Simulation summary

| formula | symmetry | system | functional | result |
|---|---|---|---|---|
| diamond-cubic Ge | Fd-3m | C on Ge's site next to a vacancy of Ge, at the measured lattice, charge -3, spin 1/2, about Cs symmetry | PBEsol on HSE06 geometries | total spin population on the C atoms 0.34 electrons; total spin population on the Ge atoms 0.66 electrons |
| beta-CSi | - | platinum-on-silicon substitution (Pt$_{\mathrm{Si}}$), 3C polytype, charge +1, spin 1/2, about C1 symmetry | HSE | total spin population on the C atoms 0.58 electrons; total spin population on the Pt atoms 0.28 electrons; total spin population on the Si atoms 0.13 electrons |